Calculations on a surface Mo atom (bonded to O and 10 Mo, and to F of the adsorbate; 1.1 Å below the adsorbate-free surface's top heavy atom; one of 2 alike) beside adsorbed atomic F on O(2×1)/Mo(110) with threefold-hollow adsorption at θ_O = 0.5 (adsorbate coverage of 0.89 per nm²) with r²SCAN+rVV10 yield a bond length Mo-O of 2.05 Å, a shortest bond length Mo-Mo of 2.60 Å, a longest bond length Mo-Mo of 3.24 Å and a bond length Mo-F (to the adsorbate) of 2.31 Å. Calculations on a Zn atom (neighbours O at 1.89, 1.92, 1.99 and 2.14 Å; nearest metal Zn at 2.73 Å; 2.5 Å from the defect) at an O vacancy holding two H (charge +1; as two H on metals; the missing O was bonded to 1 In and 3 Zn; nearest metals Zn at 1.8 Å, In at 2.0 Å, Zn at 2.1 Å, Zn at 3.0 Å and Zn at 3.1 Å) in low-density a-InGaZnO₄ model with ρ = 4.75 g·cm⁻³ with r2SCAN (remark: a learned potential made the glass; the structure isn't a minimum in HSE06; the isotropic part lacks core polarization; this form is never the stable one in HSE06) yield an isotropic ⁶⁷Zn hyperfine coupling of -9.4 MHz, a principal ⁶⁷Zn hyperfine value (smallest in size) of -8.4 MHz, a principal ⁶⁷Zn hyperfine value (middle in size) of -9.1 MHz and a principal ⁶⁷Zn hyperfine value (largest in size) of -10.6 MHz.